First-principles data

SevenNet-l3i5 (machine-learned potential) run on GeSi2C2Sn in P3m1, B substituting for C (site 4 of 4), 1 in 12 finished: substitution energy = 0.32 eV
DFT (r2SCAN) run on Ge7Si5Sn2 in Imm2, neutral hydrogen in an interstitial position (H_i), 28-atom cell finished: largest shift of a host atom = 0.560 Å
HSE06+D3(BJ)-ATM run on InN4Sc3 in Pmm2 finished: computed widest gap near the Fermi level = 2.390 eV, computed gap between filled and empty levels = 2.390 eV
DFT (PBEsol) run on As4Ge3O2Si in P1 finished: mean electron effective mass = 0.28 electron masses
revTPSS run on Co2GeNiSi2Ti3 in Pm finished: density of states within about 0.4 eV of the Fermi level = 0.774 states/eV per atom
HSE06@PBE run on S3SeW2 in Pm, isolated sheet, 2 layers (remark: doubtful) finished: electron affinity = 3.19 eV
rVV10 run on Bi2Sb2Se3Te3 in Cm, neutral selenium vacancy (V_Se) (site 2 of 3), 30-atom cell, from the pure elements finished: formation energy = 2.02 eV
DFT-LDA run on Ti2SiGe in C2/m finished: density of states within about 0.2 eV of the Fermi level = 0.568 states/eV per atom, mean Fermi velocity = 3.362 10⁵ m/s